Simulation summary

Crystal	Space group	System	Functional	Remark	Theoretical band-gap energy [eV]
ZnBeS2	Cm, No. 8	(010) surface, slab thickness = 3.6 Å	HISS	-	5.26
Cu2Fe4ScZr5	I4/mmm, No. 139	-	DFT-PBEsol	-	0.00
Cd3BeTe4	I-42m, No. 121	(100) surface, slab thickness = 6.3 Å	DFT-PBEsol	-	0.68
Ag2CaSiSe4	I222, No. 23	-	HSEsol	-	0.83
VAgBaTe3	P2_1/m, No. 11	(001) surface, slab thickness = 9.5 Å	DFT-HSE06	doubtful	0.59
Ba3Sr4	I4/mmm	-	DFT-HSE06	-	0.00
Bi2Sc4O	I4/mmm, No. 139	(100) surface, slab thickness = 8.6 Å	HISS	-	0.00
Ni2CoTi2Si4	P3m1, No. 156	(11-20) surface, slab thickness = 5.8 Å	DFT-HSE06	-	0.00
LuHOSe	P2_1/m, No. 11	-	TASK	-	3.63
SbTeBr	P3m1, No. 156	-	r2SCAN+D3(BJ)	-	1.01
CoRu3WSi5	P4mm, No. 99	(110) surface, slab thickness = 6.2 Å	HISS	-	0.00
Y3Mg2Ca	P4/mmm, No. 123	-	DFT-HSE06	-	0.00